Computed values

ωB97M-V//ωB97X-D3(BJ) gives the gas-phase dissociative ionization e⁻ + SiMe3(SH) → SiMe2(SH) + CH3⁺ + 2 e⁻ (remark: not checked against measurements) a thermochemical threshold energy at 0 K of 13.68 eV.